First-principles data

SevenNet-0 (machine-learned potential) gives RuAl2B2 in No. 127 a Voigt–Reuss–Hill shear modulus of 90.08 GPa, a VRH-averaged elastic modulus E of 237.8 GPa, an elastic stiffness coefficient c11 of 373.6 GPa, an elastic stiffness coefficient c12 of 199.6 GPa, an elastic stiffness coefficient c13 of 139.9 GPa and an elastic stiffness coefficient c33 of 301.8 GPa.
GGA-PBEsol gives Rb2Pb3Te5 in C2/m (on the lattice of Rb2Ge3Te5) a Voigt–Reuss–Hill shear modulus of 5.66 GPa, a VRH-averaged elastic modulus E of 15.71 GPa, a Hill-averaged Poisson ratio of 0.387, a vL (polycrystal) of 2.126 km/s, a shear sound speed (polycrystalline) of 0.914 km/s and a ΘD (elastic) of 93.97 K.
PET-OMat-S+D3(BJ) (machine-learned potential) gives CaMnF6 in R-3 a Voigt–Reuss–Hill shear modulus of 17.23 GPa, a VRH-averaged elastic modulus E of 39.72 GPa, an elastic stiffness coefficient c11 of 36.90 GPa, an elastic stiffness coefficient c12 of -2.81 GPa, an elastic stiffness coefficient c13 of 16.77 GPa and an elastic stiffness coefficient c33 of 54.44 GPa.
SevenNet-0 (machine-learned potential) predicts that MnCo4Ni in No. 10 has a Voigt–Reuss–Hill shear modulus of 58.96 GPa, a VRH-averaged elastic modulus E of 154.3 GPa, a Hill-averaged Poisson ratio of 0.308, a vL (polycrystal) of 4.912 km/s, a shear sound speed (polycrystalline) of 2.587 km/s and a ΘD (elastic) of 387.5 K.
PET-MAD-S 1.6 (machine-learned potential) gives Ag2ZnBr4 in No. 39 a Voigt–Reuss–Hill shear modulus of 4.02 GPa, a VRH-averaged elastic modulus E of 11.17 GPa, a Hill-averaged Poisson ratio of 0.387, a vL (polycrystal) of 2.140 km/s, a shear sound speed (polycrystalline) of 0.917 km/s and a ΘD (elastic) of 99.55 K.
MACE-MPA-0 (machine-learned potential) predicts that SrMnRhAs2 in No. 22 has a Voigt–Reuss–Hill shear modulus of 27.79 GPa, a VRH-averaged elastic modulus E of 72.94 GPa, a Hill-averaged Poisson ratio of 0.312, a vL (polycrystal) of 3.968 km/s, a shear sound speed (polycrystalline) of 2.074 km/s and a ΘD (elastic) of 253.1 K.
r²SCAN predicts that Ce4Pt3GeIn2 in No. 38 has a Voigt–Reuss–Hill shear modulus of 37.00 GPa, a VRH-averaged elastic modulus E of 98.52 GPa, a Hill-averaged Poisson ratio of 0.331, a vL (polycrystal) of 3.764 km/s, a shear sound speed (polycrystalline) of 1.891 km/s and a ΘD (elastic) of 221.3 K.
r²SCAN predicts that MgCd5S3Te3 in No. 156 (keeping the MgHg5S3Te3 lattice) has a Voigt–Reuss–Hill shear modulus of 15.23 GPa, a VRH-averaged elastic modulus E of 40.96 GPa, an elastic stiffness coefficient c11 of 65.01 GPa, an elastic stiffness coefficient c12 of 34.89 GPa and an elastic stiffness coefficient c13 of 29.79 GPa.
PET-OMAD-S (machine-learned potential) gives In6N4PAs in No. 156 a Voigt–Reuss–Hill shear modulus of 31.04 GPa, a VRH-averaged elastic modulus E of 83.68 GPa, an elastic stiffness coefficient c11 of 131.1 GPa, an elastic stiffness coefficient c12 of 73.79 GPa, an elastic stiffness coefficient c13 of 61.85 GPa and an elastic stiffness coefficient c33 of 171.5 GPa.
PET-OMat-S (machine-learned potential) gives Lu3FeO6 in No. 36 a Voigt–Reuss–Hill shear modulus of 66.10 GPa, a VRH-averaged elastic modulus E of 172.3 GPa, a Hill-averaged Poisson ratio of 0.304, a vL (polycrystal) of 5.130 km/s, a shear sound speed (polycrystalline) of 2.724 km/s and a ΘD (elastic) of 389.3 K.
SevenNet-l3i5 (machine-learned potential) gives BiVF6 in No. 148 a Voigt–Reuss–Hill shear modulus of 10.10 GPa, a VRH-averaged elastic modulus E of 19.96 GPa, an elastic stiffness coefficient c11 of 19.51 GPa, an elastic stiffness coefficient c12 of -10.79 GPa, an elastic stiffness coefficient c13 of 6.05 GPa and an elastic stiffness coefficient c33 of 36.84 GPa.
MACE-MPA-0 (machine-learned potential) gives RuCoSi in P4/nmm a Voigt–Reuss–Hill shear modulus of 70.22 GPa, a VRH-averaged elastic modulus E of 188.7 GPa, an elastic stiffness coefficient c11 of 241.2 GPa, an elastic stiffness coefficient c12 of 215.5 GPa, an elastic stiffness coefficient c13 of 138.7 GPa and an elastic stiffness coefficient c33 of 346.8 GPa.